Calculated properties

r2SCAN meta-GGA predicts that Al replacing Ga in Ba2GaSn6 (Fm-3m) (1 in 4) has a lattice constant a of 10.36 Å, a mean distance from the doped site to its 6 nearest neighbours of 2.950 Å and a change in volume per atom of -1.239 %.

r²SCAN+D3(BJ) predicts that As substituting for S in WMoSSe3 (R3m) (1 in 4) has a lattice constant a of 3.288 Å, a lattice constant c of 37.91 Å, a mean distance from the doped site to its 3 nearest neighbours of 2.518 Å and a change in volume per atom of -0.378 %.

DFT-LDA gives a neutral Zr vacancy (next to 12 Zr) in YZr11 (P6/mmm) (36-atom cell) a density of states within about 0.4 eV of the Fermi level of 1.331 states/eV per atom.

DFT (PBEsol) predicts that a neutral La vacancy in LaMn2O7Sr2 (I4mm) (48-atom cell) (remark: doubtful: the average over energy may be far from the value at the Fermi level itself, and can even change the other way) has a density of states within about 0.4 eV of the Fermi level of 0.125 states/eV per atom.

SG4 gives the (100) surface of Ca6ZnAl (I4/mmm) (13.2 Å film) (remark: doubtful) a density of states within about 0.2 eV of the Fermi level of 1.000 states/eV per atom.

DFT (PBEsol) predicts that Br5CsRb4 (110) (I4/mmm) (6.9 Å film) has a surface energy of 0.1 J/m².

DFT-LDA gives Te replacing Mo in molybdic anhydride-II (P21/m) (1 in 8) (remark: doubtful: it includes the strain energy of another functional's geometry) a substitution energy of 5.4 eV.

HISS predicts that a (110) thin film of BeSb2Sn (about 11 Å thick (on the ordered crystal's own axes)) has a computed band gap of 0.4 eV.

PBEsol+DMFT predicts that HfFe4Al8 (I4/mmm) has a largest lasting moment of a d shell in the paramagnet of 0.929 μB and a largest instantaneous moment of a d shell of 1.878 μB.

HSE06 hybrid DFT predicts that Hf4MoSi4W (P4/m) has a density of states within about 0.4 eV of the Fermi level of 0.255 states/eV per atom, a shear modulus (Hill average) of 99.59 GPa, a Young's modulus (Hill average) of 254.2 GPa, a Poisson's ratio (Hill average) of 0.276, a longitudinal speed of sound in a polycrystal of 5.387 km/s and a transverse speed of sound in a polycrystal of 2.995 km/s.

optB88-vdW gives magnesium boronitride (Mg3BN3) (P4/mmm) (remark: doubtful: it includes the strain energy of another functional's geometry) an energy of formation of -1.0 eV per atom.

As measured, Ti (P63/mmc) has a mean surface energy of 1.7 J/m². HISS predicts that hexagonal close-packed titanium (10-11) (15.4 Å film) (remark: doubtful: it includes the strain energy of another functional's geometry) has a surface energy of 2.3 J/m².

EV93 predicts that HfMgZnZr (110) (P4mm) (8.7 Å film) has a computed band gap of 0.0 eV.

r2SCAN meta-GGA gives LaPdSiZn2 (Imm2) a density of states within about 0.4 eV of the Fermi level of 0.476 states/eV per atom.

DFT (PBEsol) predicts that P replacing Se (site 2 of 6) in a sheet of Bi2SbScSe6 (1 in 24) (remark: doubtful) has a net spin moment of the cell of 0.292 μB and a largest spin moment on one atom of 0.035 μB.

r2SCAN meta-GGA gives Co3O12Te4Zn (P-1) (remark: not the ground state) a volume of 12 Å³ per atom.

r²SCAN+D3(BJ)-ATM gives AsGaMg (001) (C2) (15.0 Å film) (remark: doubtful: the cell's symmetry or starting geometry may have kept it from a lower structure) an ionization potential of 3.4 eV.

DFT (PBEsol) predicts that V substituting for Mn in Mn2Pt9Sn (P4/mmm) (1 in 4) has a density of states within about 0.4 eV of the Fermi level of 0.726 states/eV per atom, a spin polarisation near the Fermi level of 31.04 %, a net spin moment of the cell of 13.93 μB and a largest spin moment on one atom of 3.876 μB.

r2SCAN meta-GGA predicts that AgAu2Cu2In4Pd3 (P3m1) (remark: doubtful: the cell and its end members may not have kept one structure) has an energy of mixing from Pd3AgCu4In4 and Pd3AgAu4In4 in the P3m1 structure of -8.595 meV/atom.

AM05 predicts that Ge replacing Al (next to 12 Al) in Al7Au (Fm-3m) (1 in 56) (remark: doubtful: it includes the strain energy of another functional's geometry) has a substitution energy of 0.3 eV.

PBEsol+DMFT gives Ru replacing Rh in CsCl-type MnRh (1 in 16) a largest lasting moment of a d shell in the paramagnet of 3.721 μB and a largest instantaneous moment of a d shell of 3.863 μB.

LDA+U+SOC gives CsYMnBr6 (P312) a net moment of 0.6 μB per atom.

r2SCAN meta-GGA gives a neutral O vacancy in Cs5CuO2Te (P4/mmm) (36-atom cell) a mean outward shift of the defect site's first shell of neighbours of 0.189 Å and a largest shift of a host atom of 0.243 Å.

r²SCAN+D3(BJ) predicts that BiO5RbSr2 (100) (Immm) (6.3 Å film) has a computed band gap of 1.4 eV.

r²SCAN+rVV10 predicts that the (010) surface of Ti4CoAl3 (Cm) (4.5 Å film) has a work function of 3.6 eV.

HSE06 hybrid DFT predicts that Ru replacing Ti (site 2 of 3) in dititanium trisulfide (Ti2S3) (R-3) (1 in 12) has a density of states within about 0.4 eV of the Fermi level of 0.330 states/eV per atom.

HISS gives Sb replacing Cr in chromium(III) nitride (CrN) (I4/mmm) (1 in 16) a net spin moment of the cell of 2.434 μB and a largest spin moment on one atom of 2.823 μB.

HSE06 hybrid DFT gives neutral antisite Ni on the Cu sublattice in Cu4NiZr (F-43m) (24-atom cell, from the pure elements) (remark: doubtful: it includes the strain energy of another functional's geometry) a defect formation energy of -0.1 eV.

DFT (PBEsol) predicts that MgPb3S2Se2 (R3m) has a computed smallest direct gap of 0.379 eV.

HSE06 hybrid DFT predicts that a neutral S vacancy in HgAl2S4 (I-4) (35-atom cell, from the pure elements) (remark: doubtful: it includes the strain energy of another functional's geometry) has a defect formation energy of 2.7 eV.

M06-2X predicts that O3Se8Te (C2) (remark: doubtful) has an onset of strong absorption (10 per μm) of 4.376 eV.

r2SCAN meta-GGA predicts that the (110) surface of zircon-type gadolinium chromate(V) (10.1 Å film) (remark: doubtful: the average over energy may be far from the value at the Fermi level itself, and can even change the other way) has a density of states within about 0.2 eV of the Fermi level of 0.434 states/eV per atom.